Simulation summary

| formula | symmetry | case | theory | remark | result |
|---|---|---|---|---|---|
| BaLaS2F | P4/nmm | +1% biaxial strain in the (100) plane, other dimensions held | r2SCAN | - | strain-induced change in total energy 1.973 meV/atom; mean in-plane stress σ∥ (positive = tensile) 1.191 GPa |
| Sn3Si2Ge | Imm2, #44 | biaxially strained by -0.5% in the (001) plane | LDA | - | strain-induced change in total energy 0.493 meV/atom; mean in-plane stress σ∥ (positive = tensile) -0.591 GPa |
| In3GaSe4 | R3m, #160 | +1.6% [11-20] uniaxial strain, lateral dimensions fixed | rVV10 | - | strain-induced change in total energy 1.469 meV/atom; tension-positive uniaxial stress 0.985 GPa |
| MgCd2Te3 | Cmc21 | -0.75% uniaxial strain along [001] | PBEsol | - | strain-induced change in total energy 0.295 meV/atom; tension-positive uniaxial stress -0.370 GPa |
| Pt2Au3 | R-3m, #166 | biaxially strained by +2% in the (0001) plane | r2SCAN | doubtful | strain-induced change in total energy 9.782 meV/atom |
| Sr4NiPtCu2P4 | Imm2 | -2% biaxial strain in the (001) plane | MACE-MPA-0 (machine-learned potential) | - | strain-induced change in total energy 7.349 meV/atom; mean in-plane stress σ∥ (positive = tensile) -2.879 GPa |
| InAl2P2As | I-4m2, #119 | (110)-plane biaxial strain: -4.5%, cell clamped out of plane | GFN1-xTB (tight binding) | - | strain-induced change in total energy 48.63 meV/atom; mean in-plane stress σ∥ (positive = tensile) -8.416 GPa |
| B4P3Sb | P3m1, #156 | uniaxial strain ε = +0.5% along [1-100] | PBEsol+D3(BJ) | - | strain-induced change in total energy 0.291 meV/atom; tension-positive uniaxial stress 1.411 GPa |
| hexagonal Al4SiC4 | - | +2.25% [11-20] uniaxial strain, lateral dimensions fixed | r²SCAN+D3(BJ)-ATM | - | strain-induced change in total energy 6.494 meV/atom; tension-positive uniaxial stress 8.130 GPa |
| In2Al3P4Sb | R3m | +2% biaxial strain in the (11-20) plane | GFN1-xTB (tight binding) | - | strain-induced change in total energy 6.364 meV/atom; mean in-plane stress σ∥ (positive = tensile) 2.246 GPa |
| scheelite-type CaMoO4 | I41/a, #88 | (001)-plane biaxial strain: +2%, cell clamped out of plane | SCAN | - | strain-induced change in total energy 6.312 meV/atom; mean in-plane stress σ∥ (positive = tensile) 3.962 GPa |
| Zn8SeTe7 | P3m1, #156 | (10-10)-plane biaxial strain: -3%, cell clamped out of plane | PET-OMAD-S (machine-learned potential) | - | strain-induced change in total energy 19.35 meV/atom; mean in-plane stress σ∥ (positive = tensile) -4.070 GPa |
| β-V2O5 | P21/m, #11 | uniaxial strain ε = +2.4% along [100] | LDA | - | strain-induced change in total energy 3.423 meV/atom; tension-positive uniaxial stress 4.464 GPa |
| BiIn2SbTe6 | Cm, #8 | [100], [010] shear strain component = +6.75% | HSE06+D3(BJ) | - | strain-induced change in total energy 6.207 meV/atom; shear stress σs 0.942 GPa |
| SiC | I212121, #24 | biaxially strained by +0.5% in the (001) plane | r2SCAN | - | strain-induced change in total energy 0.507 meV/atom; mean in-plane stress σ∥ (positive = tensile) 1.647 GPa |
| Ba2ZrPbO6 | Fm-3m, #225 | uniaxial strain ε = -1% along [111] | WC | - | strain-induced change in total energy 0.918 meV/atom; tension-positive uniaxial stress -1.928 GPa |
| hexagonal WSi2 | - | biaxially strained by +1% in the (10-10) plane | r²SCAN+D3(BJ) | - | strain-induced change in total energy 4.592 meV/atom; mean in-plane stress σ∥ (positive = tensile) 5.491 GPa |
| β-Sn | - | biaxially strained by -1.2% in the (100) plane | PET-OMat-S (machine-learned potential) | - | strain-induced change in total energy 1.292 meV/atom; mean in-plane stress σ∥ (positive = tensile) -0.665 GPa |
| SiP | P-3m1 | -1% biaxial strain in the (0001) plane | PET-OMat-S+D3(BJ) (machine-learned potential) | - | strain-induced change in total energy 2.294 meV/atom; mean in-plane stress σ∥ (positive = tensile) -1.960 GPa |
| TaW3 | Immm | +2% biaxial strain in the (001) plane, other dimensions held | EAM (force field) | - | strain-induced change in total energy 24.44 meV/atom; mean in-plane stress σ∥ (positive = tensile) 11.38 GPa |
| RhPdO2 delafossite | - | uniaxial strain ε = -1% along [11-20] | PET-OMat-S (machine-learned potential) | - | strain-induced change in total energy 0.506 meV/atom; tension-positive uniaxial stress -1.289 GPa |
| B2NP | P-4m2, #115 | biaxially strained by -1.2% in the (110) plane | PET-OMat-S (machine-learned potential) | - | strain-induced change in total energy 4.251 meV/atom; mean in-plane stress σ∥ (positive = tensile) -6.618 GPa |
| B1 PbSe | - | [001], [110] shear strain component = +5.4% | PET-OMat-S (machine-learned potential) | - | strain-induced change in total energy 3.572 meV/atom; shear stress σs 0.725 GPa |
| AlB4N5 | I-4, #82 | biaxially strained by +1.5% in the (001) plane | PET-MAD-S 1.6 (machine-learned potential) | - | strain-induced change in total energy 6.279 meV/atom; mean in-plane stress σ∥ (positive = tensile) 9.796 GPa |
| ZrHf2SSe5 | P3m1, #156 | uniaxial strain ε = -1.5% along [11-20] | r²SCAN+rVV10 | - | strain-induced change in total energy 2.175 meV/atom; tension-positive uniaxial stress -1.886 GPa |
| Sr5MgS6 | C2/m | -2.4% uniaxial strain along [010] | PET-OMat-S (machine-learned potential) | - | strain-induced change in total energy 3.516 meV/atom; tension-positive uniaxial stress -1.798 GPa |
| SbNbO4 | Cmc21, #36 | biaxially strained by -1.6% in the (001) plane | PET-MAD-S 1.6+D3(BJ) (machine-learned potential) | - | strain-induced change in total energy 5.085 meV/atom; mean in-plane stress σ∥ (positive = tensile) -3.753 GPa |
| BiSb3O8 | C2 | +3% biaxial strain in the (001) plane | PBEsol | - | strain-induced change in total energy 15.47 meV/atom; mean in-plane stress σ∥ (positive = tensile) 6.129 GPa |
| Rb2AuCuSe2 | C2/m, #12 | uniaxial strain ε = -2% along [001] | PBEsol | - | strain-induced change in total energy 1.905 meV/atom; tension-positive uniaxial stress -0.944 GPa |
| MgCdS2 | P-4m2 | -3.6% biaxial strain in the (001) plane, other dimensions held | PET-OMat-S+D3(BJ) (machine-learned potential) | - | strain-induced change in total energy 26.00 meV/atom; mean in-plane stress σ∥ (positive = tensile) -5.276 GPa |
| orthorhombic perovskite KNbO3 | - | biaxially strained by +0.8% in the (010) plane | PBEsol | - | strain-induced change in total energy 1.691 meV/atom; mean in-plane stress σ∥ (positive = tensile) 2.597 GPa |
| AlInGa2N2As2 | Pm | +1.5% biaxial strain in the (001) plane | r²SCAN+SOC | - | strain-induced change in total energy 5.076 meV/atom; mean in-plane stress σ∥ (positive = tensile) 3.103 GPa |